Computed values

Within rVV10, an indium substitutional on molybdenum (site 2 of 2) in trigonal zirconium tungsten molybdenum sulfide (ZrWMo2S8) in P3m1 (1 in 8) is found to have a substitution energy E_sub of 4.47 eV.

Within PBEsol, a phosphorus substitutional on sulfur (site 3 of 3) in rhombohedral cadmium sulfide (CdS) in R3m (1 in 12) is found to have a substitution energy E_sub of 2.33 eV.